First-principles data

A missing titanium atom (VTi) in anatase (titania) (charge -1, spin 1/2, about Cs symmetry, nucleus: Ti with 6 O at 1.85 to 2.04 Å, 2.04 Å from the atom with the most spin) was studied in HSE06 (remark: this charge is never the stable one; the state is in doubt), where its principal ⁴⁷Ti hyperfine value (smallest in size) equals 2.41 MHz, its principal ⁴⁷Ti hyperfine value (middle in size) equals 2.50 MHz, its principal ⁴⁷Ti hyperfine value (largest in size) equals 3.76 MHz and its core-polarization part of the isotropic ⁴⁷Ti hyperfine coupling equals -1.00 MHz.